DFT results

tetragonal ZnZr4In5 (P4/mmm) was studied in PET-OMAD-S (machine-learned potential), where its heat of formation equals -0.3 eV atom⁻¹.
orthorhombic HfV5 (Cmmm) was studied in HSE12s, where its average volume per atom equals 15 Å3/atom.
Y3CoO (P4/mbm) was studied in LAK (remark: doubtful: it includes the strain energy of another functional's geometry), where its heat of formation equals -1.1 eV atom⁻¹.
cubic Mn3Ni (Pm-3n) was studied in PBEsol, where its heat of formation equals 0.0 eV atom⁻¹.